{"compound": "Ru(0001): cyclo[CH(O)CHCHCHCHCH]* → cyclo[CCHCH(O)CHCHCH]* + H*", "method": "harmonic transition-state theory on rev-vdW-DF2", "remark": "this method missed its lab check on barriers", "log10 of the rate constant of the forward reaction in s⁻¹ at 200 °C": 5.8, "log10 of the rate constant of the forward reaction in s⁻¹ at 300 °C": 7.1, "log10 of the rate constant of the forward reaction in s⁻¹ at 400 °C": 8.1, "log10(k_rev/s⁻¹) at 300 °C, per site at unit coverages": 8.6}
{"compound": "the reaction CCHCHCHC* → CCHCHCC* + H* on Al/Ni-terminated NiAl(110)", "method": "harmonic transition-state theory on r2SCAN+rVV10//rev-vdW-DF2", "remark": "the same calculation in rev-vdW-DF2 missed its lab check on barriers; a much lower path may exist", "log10 of the rate constant of the forward reaction in s⁻¹ at 200 °C": -7.1, "log10 of the rate constant of the forward reaction in s⁻¹ at 300 °C": -3.6, "log10 of the rate constant of the forward reaction in s⁻¹ at 400 °C": -1.1, "log10(k_rev/s⁻¹) at 300 °C, per site at unit coverages": 0.8}
{"compound": "reaction Cu(P(CH3)3)(Cp)* → Cu(cyclo[CCHCHCHCH])(P(CH3)3)* + H* on Al-terminated θ-CuAl2(001)", "method": "harmonic transition-state theory on RPBE//rev-vdW-DF2", "log10 of the rate constant of the forward reaction in s⁻¹ at 200 °C": 4.3, "log10 of the rate constant of the forward reaction in s⁻¹ at 300 °C": 5.8, "log10 of the rate constant of the forward reaction in s⁻¹ at 400 °C": 6.9, "log10(k_rev/s⁻¹) at 300 °C, per site at unit coverages": 4.5, "log10 γ at 300 °C, γ = reaction probability per gas-surface collision": -8.5}
{"compound": "dissociation step *SiHN(CH3)2 → *N(CH3)2 + *SiH on the (110) facet of W", "method": "harmonic transition-state theory on rev-vdW-DF2", "remark": "this method missed its lab check on barriers", "log10 of the rate constant of the forward reaction in s⁻¹ at 200 °C": 10.5, "log10 of the rate constant of the forward reaction in s⁻¹ at 300 °C": 11.1, "log10 of the rate constant of the forward reaction in s⁻¹ at 400 °C": 11.5, "log10(k_rev/s⁻¹) at 300 °C, per site at unit coverages": 6.5}
{"compound": "the reaction CCC* → C2* + C* on Si-terminated C54-TiSi2(111)", "method": "harmonic transition-state theory on rev-vdW-DF2", "remark": "this method missed its lab check on barriers; the surface itself rearranges", "log10 of the rate constant of the forward reaction in s⁻¹ at 200 °C": 0.5, "log10 of the rate constant of the forward reaction in s⁻¹ at 300 °C": 2.8, "log10 of the rate constant of the forward reaction in s⁻¹ at 400 °C": 4.4, "log10(k_rev/s⁻¹) at 300 °C, per site at unit coverages": 3.5}
{"compound": "the reaction SiBrN(CH3)2* → N(CH3)2* + SiBr* on Si-terminated Mo3Si(110)", "method": "harmonic transition-state theory on r2SCAN+rVV10//rev-vdW-DF2", "remark": "the same calculation in rev-vdW-DF2 missed its lab check on barriers", "log10 of the rate constant of the forward reaction in s⁻¹ at 200 °C": 6.6, "log10 of the rate constant of the forward reaction in s⁻¹ at 300 °C": 7.9, "log10 of the rate constant of the forward reaction in s⁻¹ at 400 °C": 8.8, "log10(k_rev/s⁻¹) at 300 °C, per site at unit coverages": 10.1}
{"compound": "reaction RhO(MeCp)* → RhO* + (MeCp)* on Rh(211)", "method": "harmonic transition-state theory on RPBE//rev-vdW-DF2", "log10 of the rate constant of the forward reaction in s⁻¹ at 200 °C": -0.4, "log10 of the rate constant of the forward reaction in s⁻¹ at 300 °C": 1.8, "log10 of the rate constant of the forward reaction in s⁻¹ at 400 °C": 3.4, "log10(k_rev/s⁻¹) at 300 °C, per site at unit coverages": -3.0}
{"compound": "reaction Mo((CH3)3CN)2(N(CH3)2)2* → Mo(CH3C(CH2)(CH3)N)((CH3)3CN)(N(CH3)2)2* + H* on Mo(110) precovered with 9.1 NH per nm²", "system": "1.75 nm² cell", "method": "harmonic transition-state theory on optB88-vdW//rev-vdW-DF2", "remark": "the same calculation in rev-vdW-DF2 missed its lab check on clean surfaces' barriers; it may split as it lands; the layer rearranges into a higher form than its reference, and a lower one may exist; getting through the layer probably has a higher barrier; may be too fast, as any rise to the separated fragments isn't counted", "log10 of the rate constant of the forward reaction in s⁻¹ at 200 °C": -0.9, "log10 of the rate constant of the forward reaction in s⁻¹ at 300 °C": 0.4, "log10 of the rate constant of the forward reaction in s⁻¹ at 400 °C": 1.4}
{"compound": "the reaction Al(N(CH3)2)(acac)* → Al(acac)* + N(CH3)2* on Al-terminated RuAl(100)", "system": "acac: acetylacetonate", "method": "harmonic transition-state theory on RPBE//rev-vdW-DF2", "log10 of the rate constant of the forward reaction in s⁻¹ at 200 °C": 0.2, "log10 of the rate constant of the forward reaction in s⁻¹ at 300 °C": 2.6, "log10 of the rate constant of the forward reaction in s⁻¹ at 400 °C": 4.3, "log10(k_rev/s⁻¹) at 300 °C, per site at unit coverages": 8.8}
{"compound": "Ti(CH3CH(CH2)CH3)Cl3* → Ti(CH3C(CH2)CH3)Cl3* + H* on the Al-terminated Al3Ti(110) surface", "method": "harmonic transition-state theory on r2SCAN+rVV10//rev-vdW-DF2", "remark": "the same calculation in rev-vdW-DF2 missed its lab check on barriers; may include the slab's own magnetism; further bonds break past the saddle", "log10 of the rate constant of the forward reaction in s⁻¹ at 200 °C": 6.9, "log10 of the rate constant of the forward reaction in s⁻¹ at 300 °C": 8.0, "log10 of the rate constant of the forward reaction in s⁻¹ at 400 °C": 8.7, "log10(k_rev/s⁻¹) at 300 °C, per site at unit coverages": 11.3}
{"compound": "Al(N(CH3)2)F* and F* formation from Al(N(CH3)2)F2* on the CoAl(110) surface terminated by aluminum and cobalt", "method": "harmonic transition-state theory on optB88-vdW//rev-vdW-DF2", "remark": "the same calculation in rev-vdW-DF2 missed its lab check on barriers; no saddle was found on the path", "log10 of the rate constant of the forward reaction in s⁻¹ at 200 °C": 6.0, "log10 of the rate constant of the forward reaction in s⁻¹ at 300 °C": 7.4, "log10 of the rate constant of the forward reaction in s⁻¹ at 400 °C": 8.5, "log10(k_rev/s⁻¹) at 300 °C, per site at unit coverages": 12.3, "log10 γ at 300 °C, γ = reaction probability per gas-surface collision": 0.0}
{"compound": "reaction Hacac* → acac* + H* on Sc/Si-terminated ScSi(010) (axes c < a < b)", "system": "Hacac: acetylacetone (enol), acac: acetylacetonate", "method": "harmonic transition-state theory on rev-vdW-DF2", "remark": "this method missed its lab check on barriers; the program warned about an electronic state", "log10 of the rate constant of the forward reaction in s⁻¹ at 200 °C": 6.1, "log10 of the rate constant of the forward reaction in s⁻¹ at 300 °C": 7.3, "log10 of the rate constant of the forward reaction in s⁻¹ at 400 °C": 8.2, "log10(k_rev/s⁻¹) at 300 °C, per site at unit coverages": -0.6, "log10 γ at 300 °C, γ = reaction probability per gas-surface collision": 0.0}